Computed values

Compound, Space group, Case, Functional, Remark, Result
"intermediate in the aqueous cleavage of the In-O bond of In(OH)2(H2O)-OGa(OH)2(H2O) (a cluster model of an oxide of In, Ga, Zn or Sn, such as IGZO or ITO) by H3PO4", -, "3 further explicit waters, etchant at 1 mol/L, a path on which the metal first binds the new group; at this point: with the bond whole and a new group other than water on the metal", ωB97M-V/SMD//B3LYP-D4, -, Wiberg bond index of the In–O bond to the leaving group 0.32; IAO atomic charge at the In centre 1.59 e; partial charge on the leaving oxygen from intrinsic atomic orbital analysis -0.85 e
amorphous Ga-Zn-O with Ga:Zn = 5:1, -, "O atom (bonded to 3 Ga; 3.36 Å from the defect) at an O vacancy (charge +2; the missing O was bonded to 3 Ga; nearest metals Ga at 2.6 Å, Ga at 2.7 Å, Ga at 2.8 Å, Ga at 3.0 Å and Ga at 3.4 Å)", LAK on r2SCAN geometries, such values missed their lab check; a learned potential made the glass, ¹⁷O quadrupolar coupling constant C_Q 4.56 MHz
amorphous Ga-Zn-O with Ga:Zn = 2:1, -, "O atom (of a hydroxyl; neighbours Zn at 2.03 Å (which has 4 O), Ga at 2.09 Å (5 O), Zn at 2.09 Å (4 O); H at 0.973 Å; 0.97 Å from the defect) at interstitial H (charge +1; as a hydroxyl; nearest metals Ga at 2.3 Å, Zn at 2.5 Å, Zn at 2.5 Å, Ga at 2.9 Å and Ga at 3.1 Å)", HSE06 ΔSCF on r2SCAN geometries, "a learned potential made the glass; without the cell's charged background, about 0.2 eV higher per unit of positive charge", oxygen 1s core-level binding energy minus its mean value in the film without defects 1.87 eV
a shorted capacitor of wurtzite Al0.67Sc0.33N (0001) between Mo(110) electrodes, -, "8 cation planes thick, ordered alloy with zigzag chains of the rarer cation, bcc Mo strained to fit the film, abrupt single-domain model, with Hf in place of all the outermost cations at its top interface, polarized toward the top interface", LDA on r2SCAN+rVV10 geometries, not checked against measurements, change in electron barrier height at the top interface relative to the stoichiometric interface -0.40 eV
the gas-phase protolysis B(CH3)2(OH) + H2O → B(CH3)(OH)2 + CH4, -, -, PBE0-D3(BJ)//ωB97X-D3(BJ), the same calculation in ωB97M-V missed its lab check on activation energies, enthalpic barrier at 298 K from infinitely separated reactants along the singlet reaction path 110.2 kJ/mol
AlOs, Pm-3m, "ruthenium diffusion via vacancies, substitutional on the Al site, paired with V_Al", DFT (r2SCAN), not checked against measurements; an upper bound; activation energies built on it missed their lab check, Em (3D) 4.49 eV; energy of the highest solute–vacancy exchange transition state above the lowest-energy solute–vacancy pair 2.11 eV
an α-In2Se3-type monolayer of Ga2SSe2 (S-Ga-Se-Ga-Se from the bottom), -, "the polar form is the one with its fourfold metal below, in the reversed form with its fourfold metal above, on the polar form's lattice", DFT (PBEsol), not checked against measurements, "energy measured from that of the polar configuration 32.20 meV per 5-atom cell; electrostatic potential jump across the slab, top minus bottom vacuum 1.485 V"
TiN(111) with a full layer of O on the sites of the next N layer and H on one O in three, -, "gain peak (mostly the O-H stretch of hydrogen-bonded OH bonded to three Ti; the higher in wavenumber of 2 such) in the infrared difference spectrum (after less before, reacting groups only, field normal to the surface, 20 cm-1 line width) of the step O-H* + MoO2Cl2 → O-MoO2Cl* + HCl, cell area 0.9 nm²", r2SCAN+rVV10, not checked against measurements; an idealized termination; the product may have lower forms, "IR band strength gained per cell, quoted for a single line with the same peak height 9.1 km/mol"
gas-phase reaction MoO2Br2 + Si(NH2)(OSiH3)3 → MoO(OSi(OSiH3)3)(NH2)Br2, -, second reactant: a molecular model of an amino group on oxide; surface modeled: silicon oxynitride, r2SCAN-D4//ωB97X-D3(BJ), "not checked against measurements; the new group bends back onto the metal, which a surface may not allow", enthalpy of reaction at 298 K -46.1 kJ/mol
t-phase HfO2 (space group P42/nmc) with 6.25 cation% Mg and 12.5 cation% Nb, -, "zero external stress, random alloy modelled by one Hf26Nb4Mg2O64 SQS", DFT (LDA), "not checked against measurements; the tetragonal cell is distorted, and is tetragonal only on average", shortest axis of the pseudocubic unit cell 4.986 Å; median of the three pseudocubic lattice parameters 5.003 Å; largest pseudocubic lattice parameter 5.107 Å
"Nb at the Rh/α-Al2O3 coincidence phase boundary, (111) plane of Rh against the Al-terminated (0001) plane of α-Al2O3", -, "solute coverage 1 atom per 0.75 nm², 3:1 coincidence cell, 30° rotation, Al2O3 strained -2.2% and -2.2%", RPBE, "the same calculation in r2SCAN missed its lab check; an idealized interface, with no sites tried inside the Al2O3; the cell's two interfaces act on each other across the thin layer; a lower structure may exist", "solute-induced change in the work of separation per solute atom in the Rice-Wang model, solute on the Rh side after fracture (negative = embrittling) -0.08 eV"
5-fold site on the GaF3(01-12) surface, -, "ligand transfer F* + BCl3 → Cl* + BFCl2, which hands Cl to a top Ga atom (originally bonded to 5 F; already with 1 Cl in place of as many F), 2.01 nm² surface cell", r2SCAN+rVV10, not checked against measurements, adsorption energy before reaction (negative if bound) -1.21 eV